Computed values

| formula | method | remark | hole Schottky barrier [eV] |
|---|---|---|---|
| MgPt/a-Al$_{2}$O$_{3}$ gate stack | r2SCAN with HSE06 band edges | a learned potential made the glass; doubtful | 4.58 |